Relaxed structures from a DFT study of interstitial Pd in In4AsP3 (P-43m)

They can include metastable forms and reference structures, such as a clean host or a free molecule. Learned potentials proposed many of the starting structures, and made any amorphous part.

A periodic cell (As6In24P18Pd), relaxed in DD-RSH-CAM:
49
Lattice="-5.9341 -5.9341 5.9341 -5.9341 5.9341 5.9341 -5.9341 0 -11.8683" pbc="T T T"
In -7.447 -1.509 -10.347
In -7.455 1.518 -7.445
P -8.936 -2.936 -5.971
As -5.93 0.02 -5.947
P -8.909 2.967 -5.934
In -10.435 -4.426 -4.427
In -7.445 -1.433 -4.421
In -10.369 1.521 -4.425
P -11.89 -2.952 -2.964
P -8.911 0.028 -2.956
P -2.961 0.014 -2.966
P -11.877 2.964 -2.965
P -5.936 2.966 -2.965
P -5.889 -2.93 -2.935
In -10.353 -1.511 -1.522
In -4.398 -1.47 -1.47
In -13.398 1.516 -1.514
In -7.441 1.522 -1.499
In -10.379 4.397 -1.48
In -7.44 -4.414 -1.439
P -8.914 -2.951 0.019
As -11.865 -0.004 -0.004
As -5.945 0.012 0.012
P -8.898 2.963 0.015
In -10.365 -4.422 1.516
In -13.39 -1.514 1.519
In -7.448 -1.499 1.518
In -10.354 1.513 1.53
In -4.435 1.523 1.509
In -7.447 4.428 1.518
Pd -13.629 1.772 1.765
P -5.943 -2.965 2.961
P -14.867 -0.031 2.995
P -8.9 0 2.981
P -2.97 0.016 2.957
P -5.941 2.97 2.975
In -7.443 -4.414 4.428
In -10.362 -1.51 4.422
In -4.454 -1.472 4.4
In -7.447 1.515 4.435
In -4.427 4.424 4.424
P -8.907 -2.963 5.933
As -11.861 -0.015 5.946
As -5.944 0.008 5.943
P -8.9 2.965 5.95
As -5.955 5.917 5.921
In -7.458 -1.499 7.44
In -10.367 1.508 7.448
P -8.912 -0.003 8.901

A periodic cell (As6In24P18Pd, charge +4), relaxed in DD-RSH-CAM:
49
Lattice="-5.9341 -5.9341 5.9341 -5.9341 5.9341 5.9341 -5.9341 0 -11.8683" pbc="T T T"
P -8.897 0.006 -8.846
In -7.471 1.57 -7.401
P -8.902 -3.139 -5.935
As -11.84 0.013 -5.927
As -5.962 0.014 -5.942
P -8.902 3.212 -5.937
In -10.334 1.562 -4.461
In -13.383 -1.454 -4.405
In -7.422 -1.545 -4.419
In -10.499 -4.301 -4.259
P -11.79 3.069 -3.062
P -8.904 0.005 -3.02
P -11.941 -2.872 -2.878
P -5.914 -2.932 -2.947
P -14.896 -0.005 -2.864
P -2.91 -0.024 -2.934
P -5.802 2.833 -2.847
In -13.236 1.646 -1.675
In -7.399 -4.362 -1.504
In -10.341 -1.466 -1.506
In -4.4 -1.495 -1.491
In -7.459 1.46 -1.491
In -10.358 4.484 -1.531
P -8.953 2.95 -0.059
P -8.927 -2.969 -0.013
As -17.716 -0.002 -0.005
Pd -14.833 -0.045 -0.001
As -11.954 0.01 -0.005
As -5.933 -0.032 -0.001
In -10.304 -4.486 1.504
In -7.466 -1.495 1.493
In -1.529 -1.464 1.512
In -4.4 1.459 1.485
In -10.387 1.568 1.536
In -7.505 4.412 1.456
In -13.136 -1.642 1.695
P -6.059 2.832 2.837
P -5.954 -2.932 2.947
P -14.767 -0.013 2.861
P -8.955 -0.019 2.931
In -4.664 4.293 4.234
In -7.407 -4.372 4.406
In -4.449 -1.547 4.422
In -7.489 1.454 4.43
In -10.297 -1.519 4.476
As -11.867 -0.032 5.931
P -8.87 2.967 5.948
P -8.851 -2.983 5.983
In -10.41 1.575 7.433

A periodic cell (As6In24P18Pd, charge -2), relaxed in DD-RSH-CAM:
49
Lattice="-5.9341 -5.9341 5.9341 -5.9341 5.9341 5.9341 -5.9341 0 -11.8683" pbc="T T T"
In -7.532 1.458 -7.506
P -8.919 -2.955 -6.158
As -5.862 0.026 -6.047
P -8.969 2.91 -6.008
As -11.624 -5.72 -5.711
In -7.426 -1.503 -4.676
In -10.368 1.474 -4.439
In -9.833 -3.912 -3.92
P -12.08 -2.967 -3.019
P -5.922 -2.954 -2.96
P -8.913 0.021 -2.978
P -11.925 2.913 -3.028
P -5.89 2.914 -3.004
P -2.926 -0.008 -2.938
Pd -8.293 -2.316 -2.354
In -13.437 1.456 -1.618
In -7.496 1.549 -1.563
In -10.627 -1.506 -1.511
In -4.418 -1.523 -1.523
In -10.375 4.245 -1.53
P -8.938 -2.959 0.002
As -5.984 -0.006 -0.047
As -11.978 0.037 0.058
P -8.897 2.926 0.065
In -10.299 -4.456 1.496
In -13.41 -1.676 1.469
In -7.491 -1.523 1.479
In -4.464 1.486 1.465
In -7.439 4.403 1.545
In -10.388 1.506 1.555
P -6.008 -3.005 2.93
P -14.857 -0.249 2.947
P -3 -0.045 2.873
P -8.904 -0.009 2.976
P -5.929 2.942 2.988
In -4.49 -1.521 4.304
In -10.357 -1.547 4.386
In -13.419 1.283 4.394
In -7.456 1.495 4.442
In -7.332 -4.548 4.503
In -4.539 4.491 4.499
P -8.929 -3.046 5.853
As -5.953 -0.051 5.91
P -8.878 2.987 5.947
As -11.836 -0.055 5.95
In -7.343 4.506 7.339
In -7.567 -1.53 7.359
In -10.372 1.535 7.427
P -8.993 -0.052 8.854

A periodic cell (As6In24P18Pd, charge -1, net moment 1 μB), relaxed in DD-RSH-CAM with forces of up to 0.13 eV/Å left:
49
Lattice="-5.9341 -5.9341 5.9341 -5.9341 5.9341 5.9341 -5.9341 0 -11.8683" pbc="T T T"
In -7.524 1.472 -7.5
P -8.907 -2.932 -6.102
As -5.858 0.051 -6.046
P -8.957 2.922 -5.989
As -11.668 -5.756 -5.75
In -7.401 -1.463 -4.664
In -10.382 1.472 -4.449
In -10.001 -4.065 -4.079
P -5.947 -2.969 -2.98
P -12.032 -2.941 -2.989
P -8.934 -0.012 -2.995
P -11.912 2.928 -3.021
P -5.921 2.911 -2.994
P -2.938 -0.02 -2.943
Pd -8.313 -2.374 -2.376
In -13.426 1.476 -1.595
In -7.491 1.494 -1.554
In -10.609 -1.472 -1.475
In -4.444 -1.528 -1.529
In -10.375 4.296 -1.536
P -8.938 -2.982 -0.023
As -5.968 -0.008 -0.03
P -8.901 2.928 0.026
As -11.978 0.054 0.068
In -10.309 -4.451 1.51
In -13.408 -1.638 1.477
In -7.485 -1.534 1.461
In -10.374 1.508 1.541
In -4.458 1.498 1.482
In -7.451 4.391 1.533
P -5.997 -3.003 2.928
P -2.998 -0.039 2.893
P -14.828 -0.171 2.969
P -8.907 -0.021 2.958
P -5.936 2.95 2.989
In -4.494 -1.517 4.325
In -10.355 -1.557 4.379
In -7.465 1.492 4.423
In -7.356 -4.525 4.484
In -13.348 1.275 4.452
In -4.512 4.481 4.485
P -8.923 -3.037 5.868
As -5.962 -0.038 5.904
P -8.883 2.989 5.928
As -11.797 -0.078 5.985
In -7.541 -1.523 7.364
In -10.344 1.543 7.44
In -7.368 4.492 7.357
P -8.962 -0.042 8.87

A periodic cell (As6In24P18Pd, charge +3, net moment 1 μB), relaxed in DD-RSH-CAM with forces of up to 0.19 eV/Å left:
49
Lattice="-5.9341 -5.9341 5.9341 -5.9341 5.9341 5.9341 -5.9341 0 -11.8683" pbc="T T T"
P -8.906 -0.025 -8.892
In -7.487 1.505 -7.437
As -5.89 0.045 -5.965
P -8.848 -3.008 -5.931
As -11.888 0.002 -5.889
P -8.912 2.97 -5.946
In -10.587 -4.378 -4.444
In -7.488 -1.283 -4.442
In -10.363 1.537 -4.443
P -2.967 -0.02 -2.979
P -11.873 2.984 -3.011
P -11.924 -2.935 -2.921
P -8.935 0.058 -2.928
In -13.334 1.482 -1.57
In -10.344 -1.518 -1.517
In -4.409 -1.452 -1.46
In -7.417 1.532 -1.493
In -10.414 4.393 -1.505
In -7.451 -4.406 -1.286
As -11.84 -0.002 -0.02
As -5.959 -0.006 0.015
P -8.879 3.004 -0.035
P -8.93 -2.927 0.062
In -13.324 -1.561 1.464
In -1.548 -1.515 1.501
In -10.271 1.481 1.464
In -4.431 1.504 1.519
In -7.439 4.417 1.514
In -10.352 -4.418 1.552
In -7.429 -1.5 1.553
Pd -13.771 1.921 1.931
P -14.766 -0.002 2.923
P -11.854 2.916 2.916
P -11.854 -2.971 2.979
P -5.94 -3.011 2.982
P -8.882 0.005 2.985
P -5.938 2.962 2.964
In -7.475 -4.435 4.434
In -10.329 -1.52 4.412
In -4.531 -1.449 4.391
In -7.426 1.511 4.429
P -8.91 -2.98 5.941
P -8.918 2.95 5.918
As -5.952 5.884 5.906
As -11.821 -0.036 5.955
In -7.477 -1.511 7.446
In -10.344 1.518 7.452
P -8.91 0.001 8.896
In -10.35 -1.519 10.328

A periodic cell (As6In24P18Pd, charge +2), relaxed in DD-RSH-CAM:
49
Lattice="-5.9341 -5.9341 5.9341 -5.9341 5.9341 5.9341 -5.9341 0 -11.8683" pbc="T T T"
P -8.906 -0.021 -8.879
In -7.474 1.5 -7.421
As -5.87 0.043 -5.95
P -8.86 -2.995 -5.934
As -11.893 0.009 -5.888
P -8.909 2.97 -5.938
In -10.563 -4.363 -4.471
In -7.516 -1.305 -4.492
In -10.361 1.531 -4.435
P -2.953 -0.004 -2.974
P -11.9 2.967 -3.015
P -5.922 2.961 -2.953
P -11.921 -2.941 -2.926
P -8.923 0.054 -2.932
In -13.345 1.481 -1.551
In -10.338 -1.518 -1.52
In -4.426 -1.453 -1.504
In -7.425 1.532 -1.484
In -10.428 4.402 -1.546
In -7.452 -4.445 -1.311
P -8.914 -2.932 0.047
As -11.844 -0.008 -0.016
As -5.946 0.001 0.014
P -8.9 3.016 -0.041
In -13.33 -1.554 1.481
In -7.421 -1.5 1.541
In -1.557 -1.513 1.498
In -10.288 1.483 1.47
In -4.43 1.503 1.519
In -7.445 4.414 1.517
In -10.335 -4.406 1.551
Pd -13.757 1.922 1.95
P -5.941 -3.01 2.981
P -14.767 -0.013 2.959
P -8.879 0.006 2.975
P -11.833 2.923 2.951
P -5.937 2.957 2.965
In -7.461 -4.435 4.444
In -10.327 -1.523 4.405
In -4.534 -1.455 4.4
In -7.435 1.514 4.433
In -4.417 4.411 4.401
P -8.907 -2.975 5.944
P -8.929 2.969 5.906
As -5.952 5.881 5.914
As -11.809 -0.043 5.964
In -10.339 1.526 7.447
In -7.479 -1.506 7.451
P -8.917 0.005 8.9

A periodic cell (As6In24P18Pd, charge +2), relaxed in DD-RSH-CAM:
49
Lattice="-5.9341 -5.9341 5.9341 -5.9341 5.9341 5.9341 -5.9341 0 -11.8683" pbc="T T T"
In -7.48 1.509 -7.445
As -5.888 0.053 -5.967
P -8.87 -2.989 -5.944
As -11.886 0.011 -5.894
P -8.91 2.965 -5.941
In -10.564 -4.384 -4.459
In -7.488 -1.304 -4.468
In -10.367 1.536 -4.432
P -2.968 -0.021 -2.976
P -11.876 2.986 -2.993
P -11.92 -2.936 -2.937
P -8.928 0.054 -2.939
In -13.341 1.482 -1.551
In -10.341 -1.52 -1.526
In -4.418 -1.469 -1.464
In -7.421 1.527 -1.5
In -10.398 4.392 -1.492
In -7.45 -4.439 -1.303
P -8.921 -2.935 0.05
As -11.839 -0.008 -0.016
As -5.955 -0.003 0.012
P -8.874 2.993 -0.02
In -13.335 -1.555 1.471
In -7.429 -1.501 1.543
In -1.547 -1.513 1.508
In -10.288 1.486 1.472
In -4.431 1.506 1.511
In -7.433 4.412 1.526
In -10.349 -4.415 1.55
Pd -13.771 1.926 1.945
P -14.797 -0.01 2.925
P -11.847 2.937 2.918
P -11.859 -2.967 2.976
P -5.94 -2.998 2.98
P -8.881 0.007 2.981
P -2.978 -0.014 2.975
P -5.928 2.959 2.973
In -7.471 -4.433 4.43
In -10.333 -1.519 4.406
In -4.516 -1.452 4.397
In -7.43 1.513 4.432
P -8.909 -2.976 5.938
P -8.914 2.953 5.927
As -5.963 5.887 5.903
As -11.818 -0.043 5.963
In -7.479 -1.503 7.44
In -10.348 1.518 7.455
P -8.909 0.004 8.902
In -10.346 -1.518 10.342

A periodic cell (As6In24P18Pd, charge +1, atomic moments summing to 0.6 μB), relaxed in r2SCAN+rVV10 with forces of up to 0.13 eV/Å left:
49
Lattice="-5.9341 -5.9341 5.9341 -5.9341 5.9341 5.9341 -5.9341 0 -11.8683" pbc="T T T"
In -7.448 -1.511 -10.353
In -7.477 1.517 -7.467
P -8.89 -2.974 -5.973
As -5.918 0.044 -5.978
As -11.872 0.005 -5.925
P -8.904 2.963 -5.946
In -10.526 -4.465 -4.398
In -7.398 -1.342 -4.382
In -10.368 1.527 -4.442
P -11.909 -2.936 -2.958
P -2.981 -0.016 -2.969
P -11.843 2.991 -2.976
P -5.933 2.967 -2.964
P -8.925 0.048 -2.947
In -13.355 1.502 -1.553
In -16.279 -1.513 -1.519
In -10.347 -1.516 -1.523
In -7.431 1.527 -1.502
In -10.357 4.406 -1.463
In -7.433 -4.41 -1.359
In -4.396 -1.486 -1.43
P -8.92 -2.942 0.042
As -11.855 -0.002 -0.015
As -5.956 0 0.007
P -8.874 2.972 0.011
In -10.367 -4.426 1.531
In -13.366 -1.534 1.487
In -7.443 -1.492 1.536
In -10.327 1.5 1.497
In -4.439 1.508 1.506
In -7.434 4.422 1.533
Pd -13.788 1.926 1.88
P -14.834 -0.027 2.946
P -5.942 -2.974 2.963
P -8.899 0.005 2.985
P -2.979 -0.008 2.957
P -11.827 2.979 2.956
P -5.929 2.964 2.978
In -7.462 -4.419 4.41
In -10.354 -1.514 4.419
In -4.461 -1.487 4.412
In -7.435 1.509 4.431
P -8.913 -2.98 5.93
As -5.966 5.907 5.889
As -11.844 -0.027 5.957
P -8.888 2.944 5.957
In -7.465 -1.501 7.417
In -10.36 1.504 7.459
P -8.896 -0.005 8.895
